Calculated properties

Within DFT-r2SCAN, an O atom (bonded to 1 In, 1 Ga and 1 Zn; 3.32 Å from the defect) at an O vacancy holding one H (charge -1; as H on metal; the missing O was bonded to 2 Ga and 1 Zn; nearest metals Ga at 1.8 Å, Ga at 1.9 Å, Zn at 2.4 Å, Zn at 3.1 Å and Zn at 3.3 Å) in amorphous InGaZnO$_4$ with a low mass density of 5.24 g cm⁻³ (remark: not checked against measurements; a learned potential made the glass; metals trap two of the electrons, and in HSE06 such forms are almost never as stable as charge +1; without the cell's charged background, about 0.2 eV higher per unit of positive charge; with the core hole its sign may differ) is found to have an initial-state O 1s binding-energy shift (relative to its element's mean in the defect-free film) of -0.20 eV and an initial-state O 1s binding-energy shift (relative to the same atom without the defect) of -0.11 eV.